Computed values

Compound  Space group  Method  Result
In5Al2As5P2  R3m  GGA-PBEsol  min. optical phonon freq. at Γ (imag. as negative) 27.48 cm-1; Tr(κ<sub>L</sub>)/3 at 300 K 13.92 W/m·K; lattice contribution to the thermal conductivity normal to the c axis at 300 K 15.85 W/m·K; isotropic average of the lattice thermal conductivity tensor at 300 K in the absence of isotopic disorder 13.94 W/m·K
HfSi3C4  Amm2  r²SCAN  crystal density 5.505 g/cc; average nearest-neighbour interatomic distance 1.919 Å; unit-cell edge length a 3.191 Å; b 6.466 Å; c-axis lattice parameter 9.087 Å; mean distance between the hafnium site and the 4 closest atoms 2.090 Å